Simulation summary

Crystal & Space group & System & Method & Result \\
\hline
K5Te & Pmmn & - & r2SCAN, for the best-conducting or the mean polarisation & ħω at interband Im ε = 1 (best-conducting or mean polarization) 3.65 eV; first plasmon energy Ep (best-conducting or mean polarisation) 2.00 eV \\
LaTiN2 & P4/nmm & - & r2SCAN+rVV10, for the best-conducting or the mean polarisation & ħω at interband Im ε = 1 (best-conducting or mean polarization) 0.41 eV \\
Ca4YN3 & R-3m & - & r2SCAN, for the best-conducting or the mean polarisation & ħω at interband Im ε = 1 (best-conducting or mean polarization) 1.98 eV; first plasmon energy Ep (best-conducting or mean polarisation) 1.29 eV \\
Br₂NY₂ & P-3m1 & - & r2SCAN, for the best-conducting or the mean polarisation & ħω at interband Im ε = 1 (best-conducting or mean polarization) 1.18 eV \\
Ba6SrBi3F8 & P4/mmm & - & r2SCAN+rVV10, for the best-conducting or the mean polarisation & ħω at interband Im ε = 1 (best-conducting or mean polarization) 3.52 eV; first plasmon energy Ep (best-conducting or mean polarisation) 2.13 eV \\
NbWS4 & P-6m2 & - & r2SCAN, for the best-conducting or the mean polarisation & ħω at interband Im ε = 1 (best-conducting or mean polarization) 0.82 eV; first plasmon energy Ep (best-conducting or mean polarisation) 0.70 eV \\
zirconium mononitride & P6₃/mmc & wavelength: 633, thickness: 10 & PBEsol, for the best-conducting or the mean polarisation & ħω at interband Im ε = 1 (best-conducting or mean polarization) 1.82 eV \\
KLiMgPSb & P4/nmm & - & r2SCAN, for the best-conducting or the mean polarisation & ħω at interband Im ε = 1 (best-conducting or mean polarization) 0.54 eV; first plasmon energy Ep (best-conducting or mean polarisation) 2.50 eV \\
AlTiN2 & R-3m & - & r2SCAN+rVV10, for the best-conducting or the mean polarisation & ħω at interband Im ε = 1 (best-conducting or mean polarization) 0.42 eV; first plasmon energy Ep (best-conducting or mean polarisation) 2.15 eV \\
AsNa₂ & I4/mcm & - & r2SCAN, for the best-conducting or the mean polarisation & ħω at interband Im ε = 1 (best-conducting or mean polarization) 3.69 eV; first plasmon energy Ep (best-conducting or mean polarisation) 3.15 eV \\
O₈SbSn₃ & Immm & - & r2SCAN, for the best-conducting or the mean polarisation & ħω at interband Im ε = 1 (best-conducting or mean polarization) 1.40 eV; first plasmon energy Ep (best-conducting or mean polarisation) 1.80 eV \\
Li3SnTe & P4/nmm & wavelength: 555, thickness: 200 & PBEsol, for the best-conducting or the mean polarisation & ħω at interband Im ε = 1 (best-conducting or mean polarization) 0.64 eV \\
LiOSr & P4/nmm & - & r2SCAN, for the best-conducting or the mean polarisation & ħω at interband Im ε = 1 (best-conducting or mean polarization) 2.45 eV; first plasmon energy Ep (best-conducting or mean polarisation) 1.90 eV \\
RbB4N4 & P-6m2 & - & r2SCAN+rVV10, for the best-conducting or the mean polarisation & ħω at interband Im ε = 1 (best-conducting or mean polarization) 5.23 eV; first plasmon energy Ep (best-conducting or mean polarisation) 1.75 eV \\
Lu2Sc3O7 & C2/m & - & r2SCAN, for the best-conducting or the mean polarisation & ħω at interband Im ε = 1 (best-conducting or mean polarization) 5.54 eV; first plasmon energy Ep (best-conducting or mean polarisation) 1.81 eV \\
titanium(IV) selenide & R-3m & wavelength: 700, thickness: 10 & r2SCAN+D4, for the best-conducting or the mean polarisation & ħω at interband Im ε = 1 (best-conducting or mean polarization) 0.41 eV \\
Ag₂AlO₂ & R-3m & - & r2SCAN, for the best-conducting or the mean polarisation & ħω at interband Im ε = 1 (best-conducting or mean polarization) 1.97 eV; first plasmon energy Ep (best-conducting or mean polarisation) 1.71 eV \\
LiSSr & P4/nmm & - & r2SCAN, for the best-conducting or the mean polarisation & ħω at interband Im ε = 1 (best-conducting or mean polarization) 1.80 eV; first plasmon energy Ep (best-conducting or mean polarisation) 1.38 eV \\
FGe₄In₄O₁₃ & F-43m & - & r2SCAN, for the best-conducting or the mean polarisation & ħω at interband Im ε = 1 (best-conducting or mean polarization) 0.67 eV; first plasmon energy Ep (best-conducting or mean polarisation) 1.24 eV \\
Al₂C₂Dy & P-3m1 & - & r2SCAN, for the best-conducting or the mean polarisation & ħω at interband Im ε = 1 (best-conducting or mean polarization) 1.23 eV; first plasmon energy Ep (best-conducting or mean polarisation) 2.02 eV \\
LuSe₂ & P2₁/c & - & r2SCAN, for the best-conducting or the mean polarisation & ħω at interband Im ε = 1 (best-conducting or mean polarization) 0.73 eV \\
LuMg₂S₃ & P-3m1 & - & r2SCAN+rVV10, for the best-conducting or the mean polarisation & ħω at interband Im ε = 1 (best-conducting or mean polarization) 1.53 eV; first plasmon energy Ep (best-conducting or mean polarisation) 1.54 eV \\
BaNbO₃ & P23 & - & r2SCAN, for the best-conducting or the mean polarisation & ħω at interband Im ε = 1 (best-conducting or mean polarization) 0.48 eV \\
In₃Se₄ & R-3m & wavelength: 633, thickness: 10 & r2SCAN, for the best-conducting or the mean polarisation & ħω at interband Im ε = 1 (best-conducting or mean polarization) 1.04 eV \\
PtTe2 & R-3m & - & r2SCAN, for the best-conducting or the mean polarisation & ħω at interband Im ε = 1 (best-conducting or mean polarization) 0.37 eV \\
K3Cu5Se5 & Cmcm & - & r2SCAN+rVV10, for the best-conducting or the mean polarisation & ħω at interband Im ε = 1 (best-conducting or mean polarization) 0.34 eV; first plasmon energy Ep (best-conducting or mean polarisation) 1.93 eV \\
K₂MgSb & P4/nmm & - & r2SCAN, for the best-conducting or the mean polarisation & ħω at interband Im ε = 1 (best-conducting or mean polarization) 1.60 eV; first plasmon energy Ep (best-conducting or mean polarisation) 1.07 eV \\
LiSc2HfO2N2 & R-3m & - & r2SCAN+rVV10, for the best-conducting or the mean polarisation & ħω at interband Im ε = 1 (best-conducting or mean polarization) 1.51 eV; first plasmon energy Ep (best-conducting or mean polarisation) 2.29 eV \\
BiScSe₂ & R-3m & - & r2SCAN+rVV10, for the best-conducting or the mean polarisation & ħω at interband Im ε = 1 (best-conducting or mean polarization) 1.22 eV; first plasmon energy Ep (best-conducting or mean polarisation) 1.37 eV \\
S₄Tm₃ & Cmmm & - & r2SCAN+rVV10, for the best-conducting or the mean polarisation & ħω at interband Im ε = 1 (best-conducting or mean polarization) 3.33 eV; first plasmon energy Ep (best-conducting or mean polarisation) 1.72 eV \\
Ca₄LaO₅ & I4/m & - & r2SCAN, for the best-conducting or the mean polarisation & ħω at interband Im ε = 1 (best-conducting or mean polarization) 5.47 eV; first plasmon energy Ep (best-conducting or mean polarisation) 1.85 eV \\
antimony(III,V) oxide & P4₂/mnm & - & r2SCAN, for the best-conducting or the mean polarisation & ħω at interband Im ε = 1 (best-conducting or mean polarization) 1.26 eV; first plasmon energy Ep (best-conducting or mean polarisation) 1.83 eV \\